Simulation summary

| Formula | Space group | Case | Theory | Result | observed |
|---|---|---|---|---|---|
| ordered Mg0.25Cd0.5Zn0.25Se | Amm2, no. 38 | sodium replacing magnesium, 1 out of 4 | DFT (r2SCAN) | a 4.232 angstrom; cell length b 8.433 angstrom; c-axis length 12.04 angstrom; average distance from the dopant site to its 4 nearest neighbors 2.720 angstrom; volume change per atom 1.132 % | - |
| ordered In0.5Ga0.25Al0.25P | Cm, no. 8 | - | DFT (PBEsol) | a 26.22 angstrom; cell length b 4.001 angstrom; c-axis length 6.941 angstrom | - |
| In3PAs2 | P3m1, no. 156 | - | DFT (PBEsol) | a 4.256 angstrom; c-axis length 10.43 angstrom | - |
| PdPtSi2 | P4mm, no. 99 | - | DFT (PBE) | a 3.424 angstrom; c-axis length 4.995 angstrom | - |
| TeSe | C2, no. 5 | bismuth replacing tellurium (site 1 of 2), dopant: Bi, 16.7% | DFT (PBEsol) | a 13.03 angstrom; cell length b 4.162 angstrom; c-axis length 7.367 angstrom; average distance from the dopant site to its 2 nearest neighbors 2.824 angstrom; volume change per atom -0.099 % | - |
| ordered PbZr0.5Ti0.5O3 | Amm2, no. 38 | - | DFT (PBEsol) | a 4.013 angstrom; cell length b 7.999 angstrom; c-axis length 8.373 angstrom; volumetric mass density 8.026 g/cm3; mean nearest-neighbour distance 2.035 angstrom; average distance d_avg from Pb to the 8 nearest atoms 2.695 angstrom | - |
| β-Ga2O3 | C2/m, no. 12 | nitrogen replacing oxygen (site 3 of 3), 1 out of 18 | DFT (r2SCAN) | a 12.29 angstrom; cell length b 3.045 angstrom; c-axis length 5.821 angstrom; average distance from the dopant site to its 3 nearest neighbors 1.937 angstrom; volume change per atom 0.820 % | - |
| Si-III | - | - | DFT (PBE) | a 6.658 angstrom; volumetric mass density 2.529 g/cm3; mean nearest-neighbour distance 2.338 angstrom; smallest separation between two non-hydrogen atoms 2.338 angstrom | a = 6.64 Å (dense form, cubic), density = 2.559 g/cm³ (Si-III (gamma), cubic, metastable, after pressure release) |